## Mg at the fcc Cu Σ9 (221)[1-10] symmetric tilt GB, lowest-energy site, one solute atom per 0.77 nm²
DFT (r2SCAN) results
shortest Mg-Cu distance from the solute: 2.41 Å
atoms-in-molecules (AIM) charge of the Mg solute atom: 1.59 e
Voronoi volume of the Mg solute: 13.8 Å3